First-principles data

G0W0 from r2SCAN, plus r2SCAN's shift by spin-orbit coupling run on stephanite (Ag5SbS4), with r2SCAN cell and atomic positions finished: theoretical Eg^dir = 1.59 eV; vs experiment: band gap 1.6 eV (stephanite)
G0W0 from r2SCAN run on Bi6Cu3S10I (Pnma), with r2SCAN cell and atomic positions finished: theoretical Eg^dir = 1.28 eV